Calculated properties

Ga4 In2 Sr3 in C2/m / r2SCAN meta-GGA / mean Sr Bader volume 21.6 Å^3 / mean In Bader volume 34.6 Å^3 / mean Ga Bader volume 29.6 Å^3
Ba2 Pt3 Zn6 in P6̄2m / r2SCAN meta-GGA / mean Ba Bader volume 24.5 Å^3 / mean Pt Bader volume 27.1 Å^3 / mean Zn Bader volume 16.7 Å^3